Computed values

Calculations on an ordered monolayer of the thiol C7H8S (R-SH → RS* + ½ H2, R = benzyl) on clean Cu(111) (coverage 5.21 molecules nm⁻², 2 per surface cell) with r2SCAN+rVV10 on rev-vdW-DF2 geometries (remark: this kind of calculation missed its lab check; without the metal adatoms that real thiolates bind; such changes were mostly too negative) yield a change in work function after coating (Δφ) of -1.32 eV.

With BEEF-vdW on rev-vdW-DF2 geometries, we obtain for an ordered monolayer of the phosphonic acid C18H39O3P (R-PO(OH)2 → RPO3H* + H*, R = octadecyl, H* on a surface anion) on bare (-111) surface of the monoclinic polymorph of HfO2 (coverage 2.29 molecules nm⁻², 1 per surface cell) (remark: this kind of calculation missed its lab check; such changes were mostly too negative; protons moved, so the layer isn't quite the equation's product) a coating-induced work function change Δφ from the vacuum level shift under flat-band conditions of -1.17 eV.